{"compound": "Ba4P3", "space_group": "Pbam, No. 55", "system": "neutral barium vacancy, site 4g at 0.23 0.58 0, Ba-rich", "method": "r2SCAN+rVV10", "formation energy E_f [eV]": 3.5}